When an isolated sheet of PtTeSe4 (space group P-1) (number of layers: 1) is calculated with TM (remark: doubtful), the directional harmonic mean hole mass ⟨1/mh*⟩⁻¹ is 1.040 m₀.
We ran HSE06 on a (010)-oriented film of Sc3In2Se6 (thickness: approx. 12 Å, indexing: ordered cell, substitution: Al for outermost In) and found that its work function φ is 5.32 eV.
When a sheet of TaSn3S8 (space group C2/m) (1 layer) is calculated with r2SCAN (remark: doubtful: it includes the strain energy of another functional's geometry), the ΔHf is -0.65 eV atom⁻¹.
We ran optPBE-vdW on ScZn2 (space group P6_3/mmc) (remark: doubtful: it includes the strain energy of another functional's geometry) and found that its ΔHf is -0.33 eV atom⁻¹.